DFT results

When Zr$_5$Sb$_3$S [P6$_3$/mcm, hexagonal] (absolute temperature 300 K) is calculated with r²SCAN, the frequency below which heat is carried (50%) is 67 cm-1 and the frequency below which heat is carried (90%) is 163 cm-1.
When σ-Ni$_2$P$_2$O$_7$ (absolute temperature 600 K) is calculated with r2SCAN+U, the frequency below which heat is carried (50%) is 70 cm-1 and the frequency below which heat is carried (90%) is 274 cm-1.